Calculations on alpha-ditantalum carbide (P-3m1) with HSE06 yield a formation enthalpy of -0.79 eV/atom. Experiment gives Ta2C (P-3m1) a formation enthalpy of -197.5 kJ/mol (298 K).

Calculations on Pd3TaMg2 (P4/mmm) with LDA (remark: doubtful: it includes the strain energy of another functional's geometry) yield a formation enthalpy of -0.57 eV/atom.